Calculated properties

rutile (TiO2), Pd_Ti defect, charge -1, spin 1/2, about D2h symmetry, nucleus: O with 2 Ti at 1.88 to 1.97 Å and 1 Pd at 2.02 Å, 2.02 Å from the atom with the most spin, mean of 4 alike / DD-PBE0 on HSE06 geometries / isotropic part of the ¹⁷O hyperfine tensor -15.1 MHz / uniaxial hyperfine constant b of the oxygen-17 nucleus (A∥ = a + 2b) -2.09 MHz / nuclear quadrupole coupling constant of ¹⁷O -5.72 MHz / net spin within the atom's Voronoi cell 0.011 electrons
Ti(CH3)Cl3_ads → Ti(CH2)Cl3_ads + H_ads on aluminum-terminated Al3Ti(110) / r²SCAN+rVV10//rev-vdW-DF2 (remark: this method puts whole depositions too far uphill) / ΔE_r (each adsorbed species calculated separately) 0.47 eV
reaction Ta((CH3)3CN)(N(CH3)2)3(g) + 3 [Al(CH3)2Cl]2(g) → Al3Ta(s) + 3 Al(CH3)Cl2(g) + CH3C(CH2)CH3(g) + 3 CH3NCH2(g) + 5/4 C2H4(g) + HCN(g) + 3/2 H2(g) + 11/2 CH4(g) / ωB97M(2) with measured sublimation enthalpies and rev-vdW-DF2's formation energy of the solid (remark: the same calculation in ωB97M-V missed its lab check) / change in enthalpy on reaction, ΔH, at 298 K 8.35 eV
amorphous In-Ga-O with In:Ga = 1:2, O atom (bonded to 3 Ga; 2.88 Å from the defect) at an O vacancy with one H 4.3 Å away (charge +1; as H on metal; the missing O was bonded to 1 In and 2 Ga; the metals nearest to the vacant site are Ga at 1.9 Å, In at 2.0 Å, Ga at 2.3 Å, In at 2.9 Å and Ga at 3.5 Å) / LAK on r²SCAN geometries (remark: such values missed their lab check; a learned potential made the glass) / ¹⁷O C_Q 4.57 MHz
clean Si(001)-(2×1), reaction GeH3CH3(g) → GeH2CH3* + H* (dissociative adsorption) at facing atoms of two dimer rows (bare Si and bare Si), 2.36 nm² cell / rev-vdW-DF2//r²SCAN+rVV10 (remark: not checked against measurements; a state with two lone dangling bonds may have a lower, spin-polarized form) / reaction energy with the separated reactants as the zero of energy, to the product -1.86 eV
Mn occupying a Ni site at the coincidence-site-lattice Σ5 (310)[001] symmetric tilt boundary in fluorite NiSi2, substituting on the most compressed Ni site, one solute atom per 0.92 nm² / r2SCAN (remark: not checked against measurements) / segregation energy relative to a substitutional site in bulk NiSi2 (negative = favorable segregation) 1.13 eV
aqueous reaction SiH-NH + H2O (Si–N cleavage, assisted by H3PO4) at a corner of the Si3N4 model cage Si4(NH)6 with H termination of the other corners, 3 further explicit waters, etchant at 1 mol/L, an alternative to the lowest path found, associative path / LC-ωPBE-D3(BJ)/SMD//B3LYP-D4 (remark: this method missed its lab check; ωB97M-V's Si-N barriers are far below those from measured etch rates) / Gibbs energy of activation at 25 °C taken as the largest increase from the reactants or any preceding minimum 19.9 kJ mol⁻¹
SiO2(101) (α-cristobalite, 4.9 OCH3 nm⁻²), C atom (in C3H9Si; bonded to 3 H and Si; one of 3 alike) of reacted SiMe3(NMe2) (split into C3H9Si (on O) and C3H9N (with CH3 from the slab, with no bond to the surface)), coverage 0.61 per nm² / HSE06 ΔSCF on r²SCAN+rVV10 geometries (remark: its lab check passed, but had no case like this; other products may be lower) / BE(C 1s) relative to E_vac of the surface prior to adsorption (single-line experimental calibration) 288.70 eV
bare Pt(111), reaction Ti(NMe2)4 → Ti(NMe2)3* + NMe2* (dissociative adsorption), 1.07 nm² cell / r²SCAN+rVV10 (remark: its electronic state is in doubt) / ZPE contribution to the adsorption energy of the precursor state before reaction 0.02 eV
alpha-Al2O3, vanadium substitutional on Al, net spin 0 μB at charge +2 and 1 μB at charge +1 / DD-r²SCAN (remark: such values missed their lab check) / Franck–Condon shift d_FC in charge state +2, from the geometry of charge state +1 1.31 eV / S_HR in charge state +2, from the geometry of charge state +1 17 / effective phonon energy at charge +2, +2/+1 configuration coordinate 71 meV / Franck–Condon shift d_FC in charge state +1, from the geometry of charge state +2 1.44 eV / S_HR in charge state +1, from the geometry of charge state +2 18 / effective phonon energy at charge +1, +2/+1 configuration coordinate 71 meV
gas-phase abstraction reaction of Cl atoms with Ti(CH3)Cl3 to give Ti(CH2)Cl3 and HCl / r²SCAN-D4//ωB97X-D3(BJ) (remark: the same calculation in ωB97M-V missed its lab check on activation energies; the saddle lies below the separated products) / enthalpy of activation at 298 K (doublet pathway, from separated reactants) -37.4 kJ mol⁻¹
polar orthorhombic (Pca21) HfO2 with La on 6.25% of the cation sites and compensating vacancies on 1.56% of the O sites, (001) film at -2% biaxial strain, one quasi-random Hf30La2O63 cell, uniform polarization reversal through the tetragonal structure / LDA (remark: the same calculation in r2SCAN+rVV10 missed its lab check; the tetragonal structure is distorted; real films switch at far lower fields) / forward intrinsic coercive field (maximum-slope estimate from the switching path) 22.4 MV/cm / homogeneous-switching coercive field from the path's steepest slope, backward 11.8 MV/cm
CaO (Fm-3m), cleavage on the (110) plane, with a stepped cut in a cell of 4.79 × 6.78 Å / PBEsol on rescaled r²SCAN geometries (remark: not checked against measurements) / relaxed cleavage energy (sum over both faces, most stable structure found in r2SCAN) 2.35 J/m²
zinc-blende ZnSe (F-43m), Al on Zn's site next to Li on Zn's site, charge 0, atom: Al with 4 Se at 2.37 to 2.42 Å, part of the defect / PBEsol ΔSCF on r²SCAN geometries (remark: such values missed their lab check, which had only other elements) / ΔE_B(Al 2p) relative to Al_Zn (q = +1) -0.36 eV
Sr-doped polar orthorhombic (Pca2_1) ZrO2 with Sr on 3.12% of cation sites, compensating vacancies on 1.56% and uncompensated vacancies on 3.12% of the O sites, stress-free, one quasi-random Zr31SrO61 cell, uniform polarization reversal with the polar and spacer layers swapping roles / r²SCAN+rVV10 / mean anion displacement between the two polarization states, relative to the cations 0.508 angstrom / path-averaged effective charge of an anion -2.03 e
free-standing ZrO2 slab (parent phase: tetragonal P42/nmc, orientation: (101), cation layers: 6), indexed on a 3.6 × 3.6 × 5.2 Å cell, bare, doped with 1 Ta for Zr and 1 N for O per 45 Å² cell, dopants in the second cation layer / r²SCAN+rVV10 (remark: not checked against measurements) / average effective coordination number (ECN) of tantalum atoms 6.1 / avg. bond length (Ta) 2.032 angstrom / average atoms-in-molecules (AIM) charge on tantalum 2.92 e / average number of cation neighbors of N 4 / avg. bond length (N) 2.140 angstrom / average atoms-in-molecules (AIM) charge on nitrogen -1.62 e
N vacancy near the interface of a Si3N4 layer on the polar faces of GaN, 1.4 Å into the amorphous Si3N4 from interface 2, the N face, (000-1), of GaN against Si3N4 / r2SCAN (remark: one site in one model; a metastable level in HSE06; the same calculation in HSE06 missed its lab check) / ε(0/-1) − E_VBM, GaN 1.63 eV
bare (10-10) β-Si3N4, surface Si atom (bonded to 3 N; 0.2 Å below the adsorbate-free surface's top heavy atom; Si-N 1.64 to 1.67 Å) beside reacted SiCl4 (split into Cl2Si (on N) and 2 × Cl (on Si)), coverage 0.76 per nm² / r²SCAN ΔSCF on r²SCAN+rVV10 geometries (remark: its lab check passed, but had no case like this; other products may be lower) / BE(Si 2p3/2) relative to E_vac of the surface prior to adsorption (single-line experimental calibration) 108.44 eV / Si 2p3/2 BE shift from the substrate signal 1.06 eV / Si 2p3/2 initial-state shift vs. the substrate line 1.10 eV / final-state component of the Si 2p3/2 CLS (referenced to the substrate line) -0.04 eV
ligand redistribution Sn(CH3)4(g) + SiCl(CH3)3(g) → Sn(CH3)3Cl(g) + Si(CH3)4(g) / ωB97M-V//ωB97X-D3(BJ) (remark: not checked against measurements) / enthalpy of the singlet transition state relative to the separated reactants at 298 K 196.6 kJ mol⁻¹
amorphous mixed oxide of indium, gallium and zinc in the atomic proportions 1:4:1, O atom (bonded to 2 Ga and 1 Zn; 3.16 Å from the defect) at interstitial H (charge -1; as H on metal; nearest metals Zn at 1.6 Å, Ga at 1.8 Å, Ga at 2.4 Å, Ga at 2.8 Å and Ga at 2.9 Å) / r2SCAN (remark: such values missed their lab check; a learned potential made the glass; usually not the lowest form at this charge; includes a lasting rearrangement of the glass) / ¹⁷O C_Q 4.68 MHz / quadrupolar asymmetry parameter η_Q 0.86
HCO* → CO* + H*, Al/Cu-terminated θ-CuAl2(101) / harmonic transition-state theory on r²SCAN+rVV10//rev-vdW-DF2 (remark: the same calculation in rev-vdW-DF2 missed its lab check on barriers) / base-10 logarithm of the per-site reverse rate constant in s⁻¹ at 300 °C and unit coverages 5.8
O substituted for the threefold-coordinated As of a dangling bond backed by three Ga, near the HfO2/GaAs(110) interface, 1.1 Å into the GaAs from interface 2, the lower (110) face of GaAs against HfO2 / r2SCAN (remark: one site in one model; the defect moves or rebonds away from this site; includes a wider rearrangement of the stack; the same calculation in HSE06 missed its lab check) / ε(0/-2) − E_VBM, GaAs 0.38 eV
reactant complex of the gas-phase protolysis MoH2Cp2 + CH3CH2OH → MoH(CH3CH2O)Cp2 + H2, singlet / ωB97X-D3(BJ) / entropy minus the summed entropies of the isolated reactants, all at 1 bar and 298 K -147.3 J/(mol K) / Hirshfeld fragment charge (first reactant) 0.08 e
W(001)/o-Hf0.5Zr0.5O2/W(001) capacitor, O atom (bonded to 2 Zr at 2.17 to 2.28 Å, 1 Hf at 2.21 Å and 1 La at 2.54 Å; bonded to the added La; 4.0 Å into the orthorhombic Hf0.5Zr0.5O2 from the electrode's outer plane that the polarization points towards) at La on Hf's site (2.4 Å into the orthorhombic Hf0.5Zr0.5O2 from the electrode's outer plane that the polarization points towards) in a stack / r2SCAN (remark: one small model of the interface) / ground-state QTAIM charge of O -1.39 e / number of screening electrons drawn onto the core-hole atom in states within roughly 1 eV of the Fermi energy 0.00
wurtzite GaN with 8.33% Ca and 8.33% Ti on the cation sublattice, (0001) film at 0% biaxial strain, one quasi-random Ga40Ca4Ti4N48 cell / PBEsol (remark: not checked against measurements) / longitudinal acoustic velocity along c (open circuit) 7.33 km s⁻¹
amorphous Ga-Zn-O with Ga:Zn = 1:5, O atom (bonded to 4 Zn; 3.08 Å from the defect) at an O vacancy holding two H (charge 0; as two H on metals; the missing O was bonded to 1 Ga and 3 Zn; nearest metals Zn at 1.6 Å, Ga at 2.0 Å, Zn at 2.2 Å, Zn at 2.3 Å and Ga at 3.3 Å) / HSE06 on r²SCAN geometries (remark: such values missed their lab check; a learned potential made the glass) / ¹⁷O C_Q -2.03 MHz
reaction of NbHF4 with H2 to form NbH2F3 and HF in the gas phase / transition-state theory with Eckart tunneling on CCSD(T)//ωB97X-D3(BJ) (remark: the same calculation in ωB97M-V missed its lab check on rates; its basis overbinds saddles with such heavy atoms, so the barrier is probably too low) / log₁₀ of the second-order rate constant (cm³ molecule⁻¹ s⁻¹) in the infinite-pressure limit at 100 °C -33.0 / log₁₀ of the second-order rate constant (cm³ molecule⁻¹ s⁻¹) in the infinite-pressure limit at 200 °C -28.5 / log₁₀ of the second-order rate constant (cm³ molecule⁻¹ s⁻¹) in the infinite-pressure limit at 300 °C -25.6 / log₁₀ of the second-order rate constant (cm³ molecule⁻¹ s⁻¹) in the infinite-pressure limit at 400 °C -23.5
sublimation 1/2 Ga2(tBu)4(CH5N2)2(s) → GaC9H23N2(g) (CH5N2 has SMILES C[N-]N), molecular crystal, space group P21/c, 2 formula units per primitive cell, hypothetical packing copied from the Al analogue, an ordered model of a disordered crystal / rev-vdW-DF2 (remark: this method missed its lab check on differences between like compounds) / ZPE(gas) − ZPE(crystal) -4.4 kJ mol⁻¹
amorphous-phase InGaZnO4, Ga atom (bonded to 4 O; 3.26 Å from the defect) at an O vacancy holding one H (charge -1; as H on metal; the missing O was bonded to 1 In, 2 Ga and 1 Zn; nearest metals Zn at 1.9 Å, Ga at 1.9 Å, In at 2.5 Å, Ga at 2.9 Å and Ga at 3.1 Å) / r2SCAN (remark: such values missed their lab check; a learned potential made the glass; it may ionize in a larger cell; metals trap two of the electrons, and in HSE06 such forms are almost never as stable as charge +1; includes a lasting rearrangement of the glass; the sign means little, as η is near 1) / ⁷¹Ga C_Q -8.3 MHz / quadrupolar asymmetry parameter η_Q 0.97
gaseous Cu(acac)(N2), name: (acetylacetonato)(dinitrogen)copper / binary-encounter-Bethe (BEB) theory on G0W0 levels//ωB97X-D3(BJ) (remark: not checked against measurements) / total electron ionization (EI) cross-section maximum 22.7 Å² / E(σ_max) for electron-impact ionization 89 eV
C_O near the a-HfO2/a-InGaZnO4 interface, 3.7 Å into the amorphous InGaZnO4 from interface 2 / r2SCAN (remark: one site in one model; shallow levels aren't counted; includes a wider rearrangement of the stack) / Fermi-level-independent charge state in the band gap of amorphous InGaZnO4 6 e
bond scission of adsorbed CHC(C)OH that gives CHC(C)O* and H* on iridium (100) / optB88-vdW//rev-vdW-DF2 (remark: the same calculation in rev-vdW-DF2 missed its lab check) / transition-state energy relative to the adsorbed reactant 1.35 eV